La<sub>3</sub>CuSiS<sub>7</sub> in P6<sub>3</sub>, no. 173 by rev-vdW-DF2 => density 4.57 g cm⁻³
Ru6Si in Cmcm by r2SCAN => density 11.40 g cm⁻³, formation energy with respect to competing phases 32 meV per atom, atomization energy per atom 6.22 eV atom⁻¹, DOS at E<sub>F</sub> 0.62 per eV per atom
Ba<sub>5</sub>Ti<sub>2</sub>Re<sub>2</sub>O<sub>13</sub> in Cmcm, no. 63 by r2SCAN => density 7.47 g cm⁻³, formation energy with respect to competing phases 19 meV per atom, atomization energy per atom 6.13 eV atom⁻¹
CaFe<sub>4</sub>As<sub>12</sub> in Im-3, no. 204, without spin polarization by r2SCAN => density 6.80 g cm⁻³, atomization energy per atom 3.48 eV atom⁻¹, DOS at E<sub>F</sub> 1.156 per eV per atom
Fe<sub>9</sub>Ni<sub>2</sub>Ir<sub>5</sub> in P4/mmm, no. 123 by r2SCAN => density 12.73 g cm⁻³, formation energy with respect to competing phases 61 meV per atom, atomization energy per atom 5.54 eV atom⁻¹, DOS at E<sub>F</sub> 0.81 per eV per atom
Co2Ni6Cu2H5 in P-3m1 by PBEsol => density 8.62 g cm⁻³, formation energy with respect to competing phases 41 meV per atom, DOS at E<sub>F</sub> 0.59 per eV per atom
La<sub>2</sub>NiCoO<sub>6</sub> in P2<sub>1</sub>/c, no. 14 by r2SCAN+U => density 7.11 g cm⁻³, formation energy with respect to competing phases -12 meV per atom
GeMoSe<sub>5</sub> in Immm, no. 71 by r2SCAN+rVV10 => density 4.63 g cm⁻³, formation energy with respect to competing phases 183 meV per atom, atomization energy per atom 3.64 eV atom⁻¹
Bi<sub>2</sub>PdHfO<sub>6</sub> in P2<sub>1</sub>/c, no. 14 by r2SCAN => density 9.12 g cm⁻³, formation energy with respect to competing phases 51 meV per atom, atomization energy per atom 5.07 eV atom⁻¹
Cr<sub>3</sub>GeC in Cmcm, no. 63 by r2SCAN => density 6.77 g cm⁻³, formation energy with respect to competing phases -6 meV per atom, atomization energy per atom 4.43 eV atom⁻¹, DOS at E<sub>F</sub> 0.45 per eV per atom
YInW<sub>2</sub>N<sub>6</sub> in Pmmm, no. 47 by r2SCAN => density 7.33 g cm⁻³, formation energy with respect to competing phases 262 meV per atom, atomization energy per atom 5.63 eV atom⁻¹, DOS at E<sub>F</sub> 0.14 per eV per atom
LuMnMoO4 in Imma by r2SCAN+U => density 7.03 g cm⁻³